Computed values

r2SCAN-D4/SMD//B3LYP-D4 run on the aqueous cleavage of the Ti-O bond of TiF3-OTi(OH)3 (a cluster model of TiO2) by water, 3 further explicit waters, in pure water, hydrolysis (remark: this method missed its lab check; the metal has fewer neighbors than in many solids, so may react far more easily than its film; the metal may hold too few waters; ωB97M-V's barriers on metals are below measured ones; forms with a further bridge, which can be much lower, were left out) finished: Δ‡G at 25 °C (greatest increase from the reactants or any preceding local minimum) = 54.9 kJ/mol, log10 k (Eyring, per bond, k in s⁻¹, 25 °C, pure water) = 3.2
r2SCAN-D4/SMD//B3LYP-D4 run on Ge-O hydrolysis step in acidic wet etching of SiGe (modeled by the GeH2(SiH3)-OH cluster) with aqueous H3O⁺, 3 additional explicit H₂O, etchant at 1 mol L⁻¹, associative reaction path (remark: this method missed its lab check) finished: Δ‡G at 25 °C (greatest increase from the reactants or any preceding local minimum) = 31.7 kJ/mol, log10(k_Eyring/s⁻¹) per bond at 25 °C with 1 mol/L etchant = 7.2
ωB97M-V/SMD//B3LYP-D4 run on the aqueous cleavage of the Si-N bond of Si(NH2)2F-NHSiH3 (a cluster model of silicon nitride) by NH2OH (by its O), 3 further explicit waters, etchant at 1 mol/L, an alternative to the lowest path found, associative path (remark: this method missed its lab check; ωB97M-V's Si-N barriers are far below those from measured etch rates) finished: Δ‡G at 25 °C (greatest increase from the reactants or any preceding local minimum) = 61.9 kJ/mol
ωB97M-V/SMD//B3LYP-D4 run on aqueous reaction of water with the SnO2 model cluster Sn(OH)3-OSn(OH)3 that breaks the Sn–O bond, pure-water hydrolysis, 2 explicit water molecules added (remark: this method missed its lab check; rough, as its top isn't a saddle; the metal has fewer neighbors than in many solids, so may react far more easily than its film; the metal may hold too few waters; ωB97M-V's barriers on metals are below measured ones; forms with a further bridge, which can be much lower, were left out) finished: Δ‡G at 25 °C (greatest increase from the reactants or any preceding local minimum) = 42.6 kJ/mol, log10 k (Eyring, per bond, k in s⁻¹, 25 °C, pure water) = 5.3
PBE0-D3(BJ)/SMD//B3LYP-D4 run on nucleophilic cleavage of the Ge–H bond in GeH(GeH3)2–H (a cluster model for Ge) by the F⁻ anion in aqueous media, direct mechanism with no adduct intermediate, 4 additional explicit waters, etchant concentration 1 mol/L (remark: this method missed its lab check; ωB97M-V's barriers for Ge and SiGe are far above those from measured etch rates) finished: Δ‡G at 25 °C (greatest increase from the reactants or any preceding local minimum) = 161.7 kJ/mol, log10(k_Eyring/s⁻¹) per bond at 25 °C with 1 mol/L etchant = -15.5